Calculated properties

the reaction Si2H6* → SiH3SiH2* + H* on Ir(211) precovered with 12.8 F per nm², 1.09 nm² cell; harmonic transition-state theory on rev-vdW-DF2 (remark: this method missed its lab check on clean surfaces' barriers; the layer rearranges into a higher form than its reference, and a lower one may exist; the barrier may be too low, as DFT didn't follow the whole path; an earlier saddle may be higher); log10 of the reaction probability per collision from the gas (300 °C, if the layer doesn't block it): 0.0
C on Ga's site with added H near the interface of Si3N4 on the polar faces of GaN, 0.5 Å into the GaN from interface 1, the Ga face, (0001), of GaN against Si3N4; DFT-r2SCAN (remark: one site in one model; not checked against measurements); passivation reaction energy (negative if exothermic) exchanging atoms with H2 molecules (Fermi level at mid-gap of GaN): -0.93 eV
reaction cyclo[C(CC)CHCHCHCH]* → CHCHCHCHCCC* on Mo(110) precovered with 10.7 O per nm², supercell area of 1.12 nm²; RPBE//rev-vdW-DF2 (remark: not checked against measurements; the layer rearranges into a higher form than its reference, and a lower one may exist; the layer has a lower arrangement that the search missed); reaction energy (each species adsorbed separately): 0.52 eV
(101) face of α-cristobalite (SiO₂) bearing 4.9 single silanols (≡Si–OH) per square nanometre, reaction O-Al(OH)(OiPr)* + H2O → O-Al(OH)2* + iPrOH (co-reactant's ligand exchange; following O-H* + AlMe2(OiPr) → O-AlMe(OiPr)* + CH4 and then O-AlMe(OiPr)* + H2O → O-Al(OH)(OiPr)* + CH4; the grafted Al is bonded to one O and one OH of the surface), cell area 1.63 nm²; HSE06-D3(BJ)//r2SCAN+rVV10 with a ωB97M-V cluster correction (remark: not checked against measurements); adsorption energy before reaction (negative if bound): -0.91 eV; reaction energy (from the separated reactants to the separated products): 0.18 eV; reaction energy (from the separated reactants to the adsorbed products, before desorption): -0.72 eV; desorption energy of the gaseous product: 0.89 eV
cubic C (Fd-3m), helium interstitial at the 30° Shockley partial, Burgers vector 1/6⟨112⟩, line along ⟨110⟩, glide plane (111), core structure: glide set, with its core atoms paired along the line, one defect per 10.1 Å of line; HSE06 on r2SCAN geometries (remark: the same calculation in r2SCAN missed its lab check in Si); binding energy to the dislocation (positive if they attract, charge 0): 3.41 eV
MoF₄(ads) on Mo₃Si(110) with Si termination and a precoverage of 17.7 Si/nm², supercell area of 1.35 nm²; RPBE//rev-vdW-DF2 (remark: the same calculation in rev-vdW-DF2 missed its lab check on clean surfaces; the surface itself rearranges; the search may have missed a lower arrangement of the layer); adsorption energy (negative if bound): -0.85 eV
amorphous In-Ga oxide (In:Ga = 3:1), O atom (bonded to 3 In and 1 Ga; 3.42 Å from the defect) at an O vacancy (charge +2; the missing O was bonded to 3 In; nearest metals In at 2.2 Å, In at 2.3 Å, In at 2.4 Å, Ga at 3.6 Å and Ga at 3.8 Å); DFT-r2SCAN (remark: such values missed their lab check; a learned potential made the glass; includes a lasting rearrangement of the glass); quadrupole coupling C_Q of ¹⁷O: -2.37 MHz; field-gradient asymmetry η: 0.67
Zn4SeS3 (P-43m), vanadium (V, which isn't a vacancy) on Zn's site, an ordered alloy, with the pure elements as reservoirs; rev-vdW-DF2 with HSE06 band edges (remark: not checked against measurements); formation energy with Fermi level in mid gap: 0.95 eV; most stable charge with Fermi level in mid gap: 1 e
hexagonal NbSi₂ (P6₂22), sodium diffusion by exchange with a vacancy, substitutional on the Si site, paired with V_Si; DFT-r2SCAN (remark: not checked against measurements); solute-vacancy binding energy (positive if they attract): 0.77 eV
CsCl-type IrAl(110) with 15.8 O/nm² at its interface with another CsCl-type IrAl(110), bottom-up layer sequence, 0° between close-packed rows; r2SCAN + Landauer transport (remark: this method missed its lab check on sharp joins of pure metals; an idealized interface; a lower structure may exist); specific resistance: 176 fΩ m²; mean electron reflection probability: 98.2 %; Landauer conductance per area: 0.005582 ×10¹⁵ S/m²
the gas-phase abstraction Pt(CH3)2(CO)2 + OH → Pt(CH2)(CH3)(CO)2 + H2O; r2SCAN-D4//ωB97X-D3(BJ) (remark: the same calculation in ωB97M-V missed its lab check on transition metals' reaction enthalpies); reaction enthalpy at 298 K: -91.2 kJ/mol
CoSi2 (Fm-3m), fluorite-type structure, in shear on (110) along [001], other stresses relaxed; DFT-r2SCAN (remark: the structure may change to another form before the highest stress; past the first instability in r2SCAN); volume change (at 28% shear strain): 1.0 %; volume change (at 31.5% shear strain): 0.9 %; volume change (at 35% shear strain): 0.7 %; volume change (at 38.5% shear strain): 0.1 %; volume change (at 42% shear strain): -5.9 %
amorphous Ga-Zn-O with Ga:Zn = 1:1, H atom (neighbours Ga at 1.69 Å (which has 3 O), Zn at 1.83 Å (4 O); nearest O at 2.60 and 2.81 Å) at an O vacancy holding one H (charge 0; as H on metal; the missing O was bonded to 1 Ga and 2 Zn; nearest metals Ga at 1.7 Å, Zn at 2.0 Å, Zn at 2.1 Å, Ga at 2.9 Å and Zn at 3.3 Å); LAK on r2SCAN geometries (remark: a learned potential made the glass; it may ionize in a larger cell; this form is never the stable one in HSE06); net s spin on the atom (in its PAW sphere): 0.028 electrons
amorphous In-Zn-O with In:Zn = 1:2, Zn atom (with a share of the trapped electrons; neighbours O at 1.94, 1.97 and 2.07 Å; nearest metal Zn at 2.51 Å; 1.54 Å from the defect) at an O vacancy (charge 0; the missing O was bonded to 2 In and 2 Zn; nearest metals Zn at 1.5 Å, Zn at 1.6 Å, In at 2.3 Å, In at 2.6 Å and Zn at 2.9 Å); HSE06 ΔSCF on r2SCAN geometries (remark: not checked against measurements; a learned potential made the glass); core-level Zn 2p binding-energy shift (relative to its element's mean in the defect-free film): 0.21 eV
CdTe (F-43m), S on Te's site at the Te core of the 30° Shockley partial, Burgers vector 1/6⟨112⟩, line along ⟨110⟩, glide plane (111), lowest core structure found, one defect per 18.5 Å of line; DFT-r2SCAN (remark: not checked against measurements); transition level above the bulk valence band (+2/0, at the core): 0.55 eV
tetragonal TiSrO₃, manganese dopant on a titanium site, charge 0, spin 3/2, about C1 symmetry, nucleus: O with 1 Mn at 1.94 Å, 1 Ti at 1.94 Å and 3 Sr at 2.67 to 2.78 Å, 1.94 Å from the atom with the most spin; DFT-HSE06 (remark: some of the distortion may be the host's own; its structure isn't quite that of the measured centre); isotropic ¹⁷O hyperfine coupling a: 0.73 MHz; axial ¹⁷O hyperfine coupling b (A∥ = a + 2b): 2.28 MHz; quadrupole coupling eQVzz/h of ¹⁷O: -4.00 MHz; field-gradient asymmetry η: 0.01; net spin on the atom (in its Voronoi cell): 0.008 electrons; net s spin on the atom (in its PAW sphere): -0.001 electrons
Ge-I, nitrogen–vacancy pair, at the measured lattice, charge -2, spin 1/2, about Cs symmetry, nucleus: N with 3 Ge at 1.94 to 1.95 Å, part of the defect, 4.18 Å from the atom with the most spin; r2SCAN on HSE06 geometries (remark: probably depends on the cell's size; sensitive to the k-mesh; in a test radical the isotropic part was over 25% off the all-electron value); isotropic ¹⁴N hyperfine coupling a: 0.43 MHz; axial ¹⁴N hyperfine coupling b (A∥ = a + 2b): 0.21 MHz
wurtzite AlN (P63mc), Y on Al's site next to a vacancy of N, charge -1, spin 1, about Cs symmetry, nucleus: N with 4 Al at 1.91 to 1.95 Å and 1 Y at 2.89 Å, 2.89 Å from the atom with the most spin; DFT-HSE06 (remark: the ground state is unsure); isotropic ¹⁴N hyperfine coupling a: 10.5 MHz; axial ¹⁴N hyperfine coupling b (A∥ = a + 2b): 0.91 MHz; quadrupole coupling eQVzz/h of ¹⁴N: 0.39 MHz; field-gradient asymmetry η: 0.03; net spin on the atom (in its Voronoi cell): 0.057 electrons; net s spin on the atom (in its PAW sphere): 0.007 electrons
monoclinic HfO2 (P21/c), W on Hf's site next to interstitial H, net spin 2 μB at charge +1 and 1 μB at charge 0, in a metastable form at charge +1; DD-r2SCAN + one-dimensional multiphonon theory with HSE06 coupling (remark: the carrier changes its orbital on the way; one vibration describes it poorly; the host also self-traps holes; such values missed their lab check badly, and real capture can be far faster); direct multiphonon capture cross-section at 300 K (hole capture at charge 0): 3.8e-18 cm²
monoclinic ZrO2 (P21/c), F on O's site next to Nb on Zr's site, charge 0, spin 1, on the O site with 3 Zr at a mean 2.09 Å, about C1 symmetry, nucleus: O with 3 Zr at 2.14 to 2.24 Å and 1 Nb at 2.18 Å, 2.18 Å from the atom with the most spin; DFT-HSE06; net p spin on the atom (in its PAW sphere): 0.009 electrons
antipolar Pbca-HfO₂ with 9.38% of the host cations replaced by yttrium and 9.38% by phosphorus, stress-free, Hf₂₆Y₃P₃O₆₄ SQS supercell, one configuration; DFT-PBEsol (remark: not checked against measurements); shortest edge of the pseudocubic cell: 5.053 Å; middle edge of the pseudocubic cell: 5.107 Å; longest edge of the pseudocubic cell: 5.230 Å
gas-phase dissociative ionization e⁻ + V(NtBu)F3 → VF3 + NtBu⁺ (rearranged) + 2 e⁻; ωB97M-V//ωB97X-D3(BJ) (remark: not checked against measurements; the double hybrid and the other functionals disagree); thermochemical threshold energy at 0 K: 9.36 eV
4H-SiC (P6₃mc), defect pair of a native carbon interstitial and hydrogen at an interstitial site, net spin moment: 0 μB for charge +1, 1 μB for charge 0; DD-r2SCAN (remark: such values missed their lab check); vertical emission energy if radiative (electron capture at charge +1): 1.61 eV; vertical photoionization energy (electron release from charge 0): 2.56 eV; vertical emission energy if radiative (hole capture at charge 0): 0.94 eV; vertical photoionization energy (hole release from charge +1): 1.89 eV
α-Al₂O₃ (R-3c), defect pair of an yttrium dopant on an aluminum site and a zirconium dopant on an aluminum site, charge -1, spin 1, about C1 symmetry, nucleus: Y with 6 O at 2.10 to 2.30 Å, part of the defect, 2.7 Å from the atom with the most spin; DFT-HSE06 (remark: hardly checked against measurements for such a metal; the orbital term is left out, and may be large; the isotropic part lacks core polarization); principal ⁸⁹Y hyperfine value (smallest in size): -6.91 MHz; principal ⁸⁹Y hyperfine value (middle in size): -7.52 MHz; principal ⁸⁹Y hyperfine value (largest in size): -16.1 MHz
hexagonal Ti₃SiC₂ (P6₃/mmc), chromium dopant on a silicon site; optB86b-vdW on r2SCAN geometries; magnetic moment of Cr: 2.03 μB
monoclinic As2Se3 (P21/c), Au on As's site, on the 4e site with 3 Se neighbours at a mean 2.43 Å; r2SCAN+rVV10 with HSE06 band edges (remark: spin-orbit coupling matters here, and is left out; less sure for a partly filled d or f shell; a lower state may be missing; a charge may not be stable); transition level above valence band (+1/0): 0.33 eV; transition level below conduction band (+1/0): 1.67 eV
amorphous HfO₂/monolayer WSe₂ stack, O atom (bonded to 1 H at 0.96 Å and 2 Hf at 2.13 to 2.14 Å; 3.3 Å from the defect's centre; 1.5 Å into the amorphous HfO2 from the interface) at interstitial H (charge +1; 1.7 Å into the amorphous HfO2 from the interface) in a stack; r2SCAN ΔSCF on HSE06+D3(BJ) geometries (remark: atoms' shifts narrowly missed their lab check; one small model of the interface; includes a wider rearrangement of the stack); core-level O 1s binding-energy shift (relative to the same atom without the defect): 0.32 eV
gas-phase abstraction Pt(MeCp)(CH3)3 + Br → Pt(MeCp)(CH2)(CH3)2 + HBr; PW6B95-D3(BJ) on a saddle from the learned potential OrbMol-v2 (remark: not checked against measurements; DFT didn't confirm this saddle); transition-state electronic energy relative to the separated reactants (doublet path): -3.5 kJ/mol
Nd-substituted m-phase ZrO₂ (P21/c) with a Nd cation fraction of 6.25% and a compensating O-vacancy fraction of 1.56%, on a (001) polar-phase template at 0% epitaxial strain, in its own energetically favored orientation, one Zr₃₀Nd₂O₆₃ quasirandom configuration; DFT (LDA) (remark: not checked against measurements); mean static permittivity (at fixed strain): 19.7; static permittivity normal to the film (at fixed strain, with its long axis along the film's normal and its twofold axis in the film's plane): 16.4; mean optical permittivity: 5.27; lowest principal static permittivity (at fixed strain): 16.3; middle principal static permittivity (at fixed strain): 20.7; highest principal static permittivity (at fixed strain): 22.0
a Si vacancy near the interface of SiO2 on 4H-SiC(11-20), 6.8 Å into the 4H-SiC from interface 1, at a site bonded to 4 C; DFT-HSE06 (remark: one site in one model; the defect moves or rebonds away from this site; this method missed its lab check); vertical level above valence band of 4H-SiC (charge +2 to +1): 1.56 eV; relaxation energy after the vertical transition (charge +2 to +1): 0.35 eV; vertical level above valence band of 4H-SiC (charge +1 to +2): 0.83 eV; relaxation energy after the vertical transition (charge +1 to +2): 0.37 eV; mass-weighted displacement ΔQ between the charge states (+2/+1): 0.7 amu^½ Å
Ru-for-Sc substitution at the CSL interface of Al₃Sc(111) and WC-type TaN(0001) (Ta-terminated), one solute atom per 0.87 nm², with TaN strained -1.6% and -1.6% to fit a 1:4 surface-cell match at 0° rotation; DFT-r2SCAN (remark: not checked against measurements; an idealized interface, with no sites tried inside the TaN; the host has moments that may be an artifact; the conductor would break within itself first); free-surface segregation energy from a substitutional site in bulk Al3Sc (negative if bound) (solute on the Al3Sc fracture surface): -1.24 eV
antimony cluster containing 4 atoms, supported on rhodium(111), lowest total energy among the structures sampled, no cluster-surface reaction; DFT-PBEsol (remark: the same calculation in r2SCAN+rVV10 missed its lab check); binding energy per atom against isolated adatoms (positive if bound): -0.03 eV; energy to detach one atom as an isolated adatom: -0.12 eV; binding energy per atom against free atoms (positive if bound): 4.97 eV; energy to split into adsorbed clusters of 2 and 2 atoms: -0.17 eV